Crystal; System; Functional; Remark; Fractional surface coverage by the molecules' van der Waals spheres; Maximum pinhole diameter [angstrom]; Average adsorbate height above the surface (to the top atom of each molecule) [angstrom]
amorphous SiO2 with 4.1 OH/nm²; inhibitor layer of butyltrihydroxysilane (bound by Si(nBu)(OH)3 + H* → SiC4H11O2* + H2O), 1.45 nm² cell, 0.7 molecules per nm²; r²SCAN+rVV10; "one patch of a glass that a learned potential made; the slab has a lower form"; 0.29; 8.0; 3.0